Computed values

anatase TiO2 (I4_1/amd)
functional: GFN1-xTB (tight binding)
structural energy difference relative to the P3121 form: -50.66 meV/atom

BSbO4 (P6422)
functional: MACE-MPA-0 (machine-learned potential)
structural energy difference relative to the P3121 form: 126.9 meV/atom

fluorite-type SiO2
functional: PET-OMAD-S (machine-learned potential)
structural energy difference relative to the P3121 form: 1126 meV/atom

BeF2 (Fm-3m)
functional: r2SCAN
remark: doubtful: it includes the strain energy of another functional's geometry
structural energy difference relative to the P3121 form: 918.6 meV/atom

Se (Pbam)
functional: PET-OMat-S (machine-learned potential)
remark: doubtful: it includes the strain energy of another functional's geometry
structural energy difference relative to the P3121 form: 146.6 meV/atom

low-cristobalite AlPO4 (C222_1)
functional: PBE
structural energy difference relative to the P3121 form: -5.99 meV/atom

Te (Cmmm)
functional: PBEsol
remark: doubtful: it includes the strain energy of another functional's geometry
structural energy difference relative to the P3121 form: 22.81 meV/atom

rutile GeO2
functional: r²SCAN+D3(BJ)
remark: doubtful: it includes the strain energy of another functional's geometry
structural energy difference relative to the P3121 form: -116.5 meV/atom

HgTe (P3_221)
functional: PET-OMAD-S (machine-learned potential)
structural energy difference relative to the P3121 form: -0.09 meV/atom